Calculated properties

* CCHNHC adsorbed on the Ni (111) facet: RPBE//rev-vdW-DF2 (remark: the same calculation in rev-vdW-DF2 missed its lab check) formation energy referenced to gas-phase CH₄, NH₃ and H₂ 5.50 eV
* CHCHCHCHCHO adsorbed on the Cu (111) facet: rev-vdW-DF2 (remark: this method missed its lab check) formation energy referenced to gas-phase CH₄, H₂O and H₂ 6.66 eV
* N_O in amorphous In-Ga-Zn-O (In:Ga:Zn = 1:3:2), O site with Ga–O = 1.82 Å and Zn–O = 1.99, 2.00, 2.02 Å before defect formation, EF = E_CBM, chemical potentials from ½N₂ and ½O₂: HISS (remark: a learned potential made the glass; not checked against measurements, and a related check on crystals missed; a single hole may be bound too weakly; one site in one model) defect formation energy E^f[X^q] for q = 0 5.42 eV
* interstitial H atom close to the interface of HfO₂/SiO₂ with Si₀.₅Ge₀.₅(001) pseudomorphically strained to Si, 6.7 Å into the Si0.5Ge0.5 from interface 1, the upper (001) face of Si0.5Ge0.5 against SiO2, bonded to 1 Ge + 1 Si at charge +1, bonded to 1 Si at charge -1, Fermi level at the VBM of Si0.5Ge0.5, against H2 molecules: r²SCAN (remark: one site in one model; not checked against measurements) E^f (q = 0) 1.67 eV, E^f (q = -1) 1.54 eV